Calculated properties

Calculations on V2BC (Amm2, no. 38) with DFT-r2SCAN yield an average DOS within approximately ±0.2 eV of the Fermi level of 0.485 states/eV per atom and an average vF of 4.173 10⁵ m/s.